DFT results

Q: What does a learned potential, quasi-harmonic to first order, on a structure that the potential relaxed and DFT didn't give for BaAlSi5O2N7 [P1]?
A: The orientationally averaged coefficient of linear thermal expansion α at 300 K from a machine-learned interatomic potential is 1.1 10⁻⁶/K, the linear thermal expansivity α averaged over 300–1000 K with a machine-learned force field is 2.5 10⁻⁶/K, the MLIP-predicted mode-averaged Gruneisen parameter at T = 300 K is 0.27 and the MLIP-predicted isochoric thermal pressure coefficient at 300 K is 0.53 MPa/K.

Q: What does a learned potential, quasi-harmonic to first order, on a structure that the potential relaxed and DFT didn't give for chalcopyrite ZnGeP2 [I-42d]?
A: The orientationally averaged coefficient of linear thermal expansion α at 300 K from a machine-learned interatomic potential is 5.5 10⁻⁶/K, the linear thermal expansivity α averaged over 300–1000 K with a machine-learned force field is 6.3 10⁻⁶/K, the MLIP-predicted mode-averaged Gruneisen parameter at T = 300 K is 0.77, the MLIP-predicted isochoric thermal pressure coefficient at 300 K is 1.40 MPa/K, the lattice thermal expansion coefficient (1/a)(da/dT) at 300 K with an ML potential is 6.2 10⁻⁶/K and the αb (300 K, MLIP) is 6.2 10⁻⁶/K.
Experiment gives it a linear thermal expansion coefficient of 5 10⁻⁶/K (tetragonal, single crystal, along c).

Task: estimate the a learned potential, quasi-harmonic to first order, on a structure that the potential relaxed and DFT didn't result for hexagonal V4GaSnC2 [P-6m2].
Answer: orientationally averaged coefficient of linear thermal expansion α at 300 K from a machine-learned interatomic potential 8.2 10⁻⁶/K, linear thermal expansivity α averaged over 300–1000 K with a machine-learned force field 9.3 10⁻⁶/K, MLIP-predicted mode-averaged Gruneisen parameter at T = 300 K 1.59, MLIP-predicted isochoric thermal pressure coefficient at 300 K 4.17 MPa/K, lattice thermal expansion coefficient (1/a)(da/dT) at 300 K with an ML potential 7.4 10⁻⁶/K and αb (300 K, MLIP) 7.4 10⁻⁶/K

Task: estimate the a learned potential, quasi-harmonic to first order, on a structure that the potential relaxed and DFT didn't result for orthorhombic CaZrO3 [Pnma].
Answer: orientationally averaged coefficient of linear thermal expansion α at 300 K from a machine-learned interatomic potential 7.9 10⁻⁶/K, linear thermal expansivity α averaged over 300–1000 K with a machine-learned force field 9.1 10⁻⁶/K, MLIP-predicted mode-averaged Gruneisen parameter at T = 300 K 1.51, MLIP-predicted isochoric thermal pressure coefficient at 300 K 3.86 MPa/K, lattice thermal expansion coefficient (1/a)(da/dT) at 300 K with an ML potential 2.5 10⁻⁶/K and αb (300 K, MLIP) 9.4 10⁻⁶/K
In the lab, it shows a linear thermal expansion coefficient of 10.3 10⁻⁶/K and a linear thermal expansion coefficient of 10.4 10⁻⁶/K.

Q: What does a learned potential, quasi-harmonic to first order, on a structure that the potential relaxed and DFT didn't give for calcite-type AlBO3?
A: The orientationally averaged coefficient of linear thermal expansion α at 300 K from a machine-learned interatomic potential is 5.1 10⁻⁶/K, the linear thermal expansivity α averaged over 300–1000 K with a machine-learned force field is 7.0 10⁻⁶/K, the MLIP-predicted mode-averaged Gruneisen parameter at T = 300 K is 1.16, the MLIP-predicted isochoric thermal pressure coefficient at 300 K is 3.36 MPa/K, the lattice thermal expansion coefficient (1/a)(da/dT) at 300 K with an ML potential is 3.2 10⁻⁶/K and the αb (300 K, MLIP) is 3.2 10⁻⁶/K.

Task: estimate the a learned potential, quasi-harmonic to first order, on a structure that the potential relaxed and DFT didn't result for T1-Mo5Si3.
Answer: orientationally averaged coefficient of linear thermal expansion α at 300 K from a machine-learned interatomic potential 6.7 10⁻⁶/K, linear thermal expansivity α averaged over 300–1000 K with a machine-learned force field 7.3 10⁻⁶/K, MLIP-predicted mode-averaged Gruneisen parameter at T = 300 K 1.91, MLIP-predicted isochoric thermal pressure coefficient at 300 K 4.91 MPa/K, lattice thermal expansion coefficient (1/a)(da/dT) at 300 K with an ML potential 4.9 10⁻⁶/K and αb (300 K, MLIP) 4.9 10⁻⁶/K
Experimentally, it has a linear thermal expansion coefficient of 6.7 10⁻⁶/K.

Task: estimate the a learned potential, quasi-harmonic to first order, on a structure that the potential relaxed and DFT didn't result for corundum-type Ti2O3.
Answer: orientationally averaged coefficient of linear thermal expansion α at 300 K from a machine-learned interatomic potential 5.1 10⁻⁶/K, linear thermal expansivity α averaged over 300–1000 K with a machine-learned force field 6.5 10⁻⁶/K, MLIP-predicted mode-averaged Gruneisen parameter at T = 300 K 1.10, MLIP-predicted isochoric thermal pressure coefficient at 300 K 3.28 MPa/K, lattice thermal expansion coefficient (1/a)(da/dT) at 300 K with an ML potential 1.4 10⁻⁶/K and αb (300 K, MLIP) 1.4 10⁻⁶/K
In experiments on it, the linear thermal expansion coefficient is 26 10⁻⁶/K (along c, 283 to 333 K), the Grüneisen parameter is 1.13 and the linear thermal expansion coefficient is -5.8 10⁻⁶/K (along a, 283 to 333 K).

Q: What does a learned potential, quasi-harmonic to first order, on a structure that the potential relaxed and DFT didn't give for monoclinic Ti8C3N4 [C2/m]?
A: The orientationally averaged coefficient of linear thermal expansion α at 300 K from a machine-learned interatomic potential is 5.8 10⁻⁶/K, the linear thermal expansivity α averaged over 300–1000 K with a machine-learned force field is 7.3 10⁻⁶/K, the MLIP-predicted mode-averaged Gruneisen parameter at T = 300 K is 1.54 and the MLIP-predicted isochoric thermal pressure coefficient at 300 K is 4.37 MPa/K.

Q: What does a learned potential, quasi-harmonic to first order, on a structure that the potential relaxed and DFT didn't give for double perovskite LiLa2SbO6?
A: The orientationally averaged coefficient of linear thermal expansion α at 300 K from a machine-learned interatomic potential is 10.1 10⁻⁶/K, the linear thermal expansivity α averaged over 300–1000 K with a machine-learned force field is 11.7 10⁻⁶/K, the MLIP-predicted mode-averaged Gruneisen parameter at T = 300 K is 1.13 and the MLIP-predicted isochoric thermal pressure coefficient at 300 K is 2.91 MPa/K.

Q: What does a learned potential, quasi-harmonic to first order, on a structure that the potential relaxed and DFT didn't give for tetragonal CuGa2AsS2 [I-4m2]?
A: The orientationally averaged coefficient of linear thermal expansion α at 300 K from a machine-learned interatomic potential is 7.5 10⁻⁶/K, the linear thermal expansivity α averaged over 300–1000 K with a machine-learned force field is 8.3 10⁻⁶/K, the MLIP-predicted mode-averaged Gruneisen parameter at T = 300 K is 0.96, the MLIP-predicted isochoric thermal pressure coefficient at 300 K is 1.81 MPa/K, the lattice thermal expansion coefficient (1/a)(da/dT) at 300 K with an ML potential is 7.2 10⁻⁶/K and the αb (300 K, MLIP) is 7.2 10⁻⁶/K.